DFT results

| Compound | Space group | Case | Method | Remark | Result |
|---|---|---|---|---|---|
| reactant complex of the gas-phase insertion Co(tmeda)Cl2 + SiCl2 → Co(SiCl3)(tmeda)Cl | - | quartet; tmeda: tetramethylethylenediamine | PW6B95-D3(BJ)//ωB97X-D3(BJ) | not checked against measurements | ΔH(298 K) relative to separated reactants -89.8 kJ mol⁻¹ |
| *CoH(PF₃) → *CoH + *PF₃ on the Si-terminated (111) facet of CoSi₂ | - | - | harmonic transition-state theory on rev-vdW-DF2 | this method missed its lab check on barriers; the barrier may be too low, as DFT didn't follow the whole path | log10 of the forward rate coefficient in s⁻¹ at 200 °C -1.9; log10 of the forward rate coefficient in s⁻¹ at 300 °C 0.9; log10 of the forward rate coefficient in s⁻¹ at 400 °C 2.9; 300 °C reverse rate constant per site at unit coverages, log10(k/s⁻¹) 5.3 |
| amorphous indium gallium zinc oxide with an atomic ratio of In:Ga:Zn = 2:2:1 | - | Ga atom (neighbours O at 1.80, 1.82, 1.85 and 1.93 Å; nearest metal In at 2.97 Å), quenched structure 1, no defects | r2SCAN ΔSCF | not checked against measurements; a learned potential made the glass | Ga 2p core-level binding energy shift relative to the Ga average in the defect-free film -0.01 eV |
| 4H-silicon carbide | - | substitutional Cu impurity at the C site, 4H structure, copper relaxes away from the quasi-cubic carbon site, net charge +3, 1 × 10^20 defects/cm^3, ignoring scattering by free carriers, mean over all directions | r2SCAN + T-matrix and Boltzmann transport | this method missed its lab check on dopants that give free carriers; the defect's scattering is probably a little low; may not be converged in the phonon mesh | LTC at room temperature with a 20 nm boundary MFP 22.8 W/(m·K); LTC at room temperature with a 100 nm boundary MFP 45.4 W/(m·K); LTC at room temperature with a 1000 nm boundary MFP 73.1 W/(m·K) |
| dissociative ionization of gaseous GaCl₂(OSiH₃) into GaCl(OSiH₃) + Cl⁺ + 2 e⁻ by electron impact | - | - | B2GP-PLYP-D3(BJ)//ωB97X-D3(BJ) | not checked against measurements | thermochemical threshold at 0 K 17.04 eV |
| clean (110) surface of tungsten | - | surface W atom (bonded to 10 W, and to 2 C and Hf of the adsorbate; 0.1 Å above the adsorbate-free surface's top heavy atom) beside reacted HfCp2Me2 (split into C10H10Hf (on W) and 2 × CH3 (on W)), adsorption density 0.88 nm⁻² | r2SCAN on r2SCAN+rVV10 geometries | other products may be lower | W Bader charge (ground state) 0.26 e; Bader charge on core-ionised W, counting the hole's positive charge -0.35 e |
| tetragonal PtHg₂ | #123 | structure optimized with r2SCAN | r2SCAN + SOC + Boltzmann transport with a constant relaxation time | the same calculation in r2SCAN missed its lab check on Hall coefficients for a constant mean free path; the lattice has imaginary phonons at 295 K in one or more functionals; the mean Hall coefficient's sign depends on the scattering that is assumed | low-field ordinary Hall constant at 295 K for a field applied along the a direction (positive if hole-like) -0.353 ×10⁻¹⁰ m³/C; weak-field ordinary Hall constant at 295 K for a c-axis field (positive if hole-like) 0.257 ×10⁻¹⁰ m³/C; orientation-averaged normal Hall coefficient at 295 K (low field, negative for n-type conduction) -0.149 ×10⁻¹⁰ m³/C |
| amorphous HfO₂ with 6.7 OH/nm² | - | reaction [C3H7O]* + HfCp(NMe2)3 → NMe2* + [C3H7O]Hf(C5H5)(NMe2)2 (HfCp(NMe2)3 = (cyclopentadienyl)tris(dimethylamido)hafnium) at a full inhibitor layer of isopropanol (bound by iPrOH + OH* → C3H7O* + H2O; 5.0 per nm²), supercell area 1.19 nm², p_gas = 10 Pa | transition-state theory on optB88-vdW//r2SCAN+rVV10 | not checked against measurements; from a constrained structure, not a true saddle; one patch of a glass that a learned potential made; the final products' energy is unknown; with estimated vibrations | lg(r_net / s⁻¹) per site, competing pathways excluded, T = 150 °C -54.9; lg(r_net / s⁻¹) per site, competing pathways excluded, T = 250 °C -45.8; lg(r_net / s⁻¹) per site, competing pathways excluded, T = 350 °C -39.6 |